CaZn2Bi2 (P-3m1) / PET-OMat-S (machine-learned potential) / cell volume per atom 28.5 Å³ per atom